DFT results

[transition-state theory on ωB97M-V//PBE0-D3(BJ)] the gas-phase reaction Si(nPr)Cl3 + NH3 → SiCl3(NH2) + C3H8 (remark: not checked against measurements; the barrier from the reactants' complex may be much higher): log10 of the pseudo-first-order rate constant in s⁻¹ at 100 Pa of co-reactant and 200 °C = -21.0, log10 of the pseudo-first-order rate constant in s⁻¹ at 100 Pa of co-reactant and 300 °C = -16.9, log10 of the pseudo-first-order rate constant in s⁻¹ at 100 Pa of co-reactant and 400 °C = -14.0
[r2SCAN+rVV10] clean Ru(0001), reaction MoF6 → MoF5* + F*, 1.01 nm² periodic slab model (remark: not checked against measurements): reaction energy with the products still adsorbed and the surface annealed, referenced to the separated reactants = -2.88 eV
[r2SCAN on r2SCAN+rVV10 geometries] bare NiAl(110), surface Al atom (bonded to 6 Ni and 3 Al, and to O of the adsorbate; 0.2 Å above the adsorbate-free surface's top heavy atom) beside intact adsorbed MoOCl4, coverage 1.08 per nm² (remark: may be in another magnetic state; at best metastable, as a reacted form is lower): Al Bader charge (ground state) = 1.85 e, Bader charge on Al in the core-hole state, including the charge of the hole = 0.57 e
[r2SCAN+rVV10] (Gd, Ti)-codoped ZrO2 in the antipolar Pbca structure (6.25% and 3.12% cation substitution, respectively, with compensating vacancies at 1.56% of O sites), cell and ions relaxed to zero stress, single Zr29Gd2TiO63 SQS cell: CN_eff(O) = 3.3, average first-shell bond length of O = 2.140 Å
[CCSD(T)//ωB97X-D3(BJ)] gaseous SiH(CF3), name: hydrido(trifluoromethyl)silicon (remark: not checked against measurements): VIE = 10.18 eV, adiabatic IP = 9.64 eV, vertical electron affinity = 1.62 eV, negative-ion vertical detachment energy = 1.84 eV
[DFT-PBEsol] tetragonal (P42/nmc) Hf0.5Zr0.5O2 co-doped with La on 3.12% and Al on 3.12% of the cation sites, with compensating vacancies on 1.56% of the O sites, cell and ions relaxed to zero stress, single Hf15Zr15LaAlO63 SQS cell (remark: not checked against measurements; the tetragonal cell is distorted, and is tetragonal only on average; the cell is held, and may deform if free): mean optical dielectric constant = 5.31
[rev-vdW-DF2] Ru substituting for Se in free-standing monolayer 2H-WSe2 (remark: such values missed their lab check): donor level (0/+) above Ev = 0.06 eV, donor level (0/+) below Ec = 1.54 eV, (+1/0) transition level referenced to vacuum = -5.25 eV, acceptor level (−/0) above Ev = 1.22 eV, acceptor level (−/0) below Ec = 0.37 eV, (0/-1) transition level referenced to vacuum = -4.09 eV
[RPBE//rev-vdW-DF2] the reaction Al(N(CH3)2)Cl* → Al(N(CH3)2)* + Cl* on Al/Sc-terminated Al3Sc(111): intrinsic activation energy of the surface step, from the adsorbed reactant = 0.25 eV
[a collision-limit estimate on CCSD(T)//PBE0-D3(BJ) with Lindemann falloff] the gas-phase reaction TiI4 → TiI3 + I (remark: not checked against measurements): log10 of the upper limit to the rate constant in s⁻¹ at 300 °C in 100 Pa of N2 = -7.2
[r2SCAN+rVV10] Cu2O(100) with a bridging OH density of 5.6 nm⁻², as a model of the native oxide on Cu, reaction O-H* + WF6 → O-WF5* + HF, 1.43 nm² periodic slab model: Bader partial charge on the reacting O atom in the transition-state structure = -1.18 e, Bader partial charge on the reacting H atom in the transition-state structure = 0.67 e, Bader partial charge on the reacting W atom in the transition-state structure = 3.30 e, Bader partial charge on the reacting F atom in the transition-state structure = -0.69 e
[DFT (r2SCAN)] Al3Zr4 (space group P6/mmm, #191), Zr vacancy (VZr), Wyckoff position 2e (Zr): ΔV_rel, 189-site supercell = -12.5 Å³, shortest vacancy–Zr distance = 2.19 Å
[binary-encounter-Bethe (BEB) theory on Hartree-Fock orbitals with an ωB97M-V threshold] gaseous AlH3(PMe3), name: trihydrido(trimethylphosphine)aluminium (remark: not checked against measurements): total EI cross section (10 eV) = 0.217 Å², total EI cross section (12 eV) = 1.53 Å², total EI cross section (15 eV) = 3.45 Å², total EI cross section (20 eV) = 7.34 Å², total EI cross section (30 eV) = 12.7 Å², total EI cross section (50 eV) = 16.4 Å²